compound; functional; remark; E_segr vs the solute in its ground-state site in bulk Mo (<0 = bound) [eV]
diffusion of Re along the Σ3 (111) symmetric tilt grain boundary with a [1-10] tilt axis in bcc Mo; r2SCAN; this method missed its lab check; -0.47